crystal, symmetry, case, theory, remark, result
CrGeTa, -, "(10-10) slab, ~12 Å thick, indexed on the ordered crystal's axes", HSE06 hybrid DFT, doubtful, WF 4.3 eV
Ta2CrFe3, R-3m, "Mn substituting for Cr, 1 in 4", PBEsol+DMFT, -, largest long-lived d-shell local moment in the paramagnetic state 0.515 μB; maximum instantaneous local moment of a d shell 2.079 μB
CaHf4Zn5, P4/mmm, -, PET-OMAD-S (machine-learned potential), -, K0 93 GPa
LaGa2Si2, P-3m1, "(11-20) surface, 12.8 Å film", HSE06 hybrid DFT, -, calculated band gap 0.0 eV
Ge3Sn2, C2/c, -, optPBE-vdW, -, mean density of states in a window of roughly ±0.4 eV centred on EF 0.113 states/eV per atom
CaGaGeRh2, I4mm, "(100) face, 4.2 Å thick", MACE-MPA-0 (machine-learned potential), -, E_surf 1.2 J m⁻²
As2IrLaRh, Cmme, "P_{As} (4-fold site), 1 in every 12 substituted", DFT (PBEsol), -, substitution energy -0.7 eV
Ag3BaIn4, P4/mmm, "Rb_{Ba}, 1 in every 4 substituted", r2SCAN meta-GGA, -, substitution energy 1.6 eV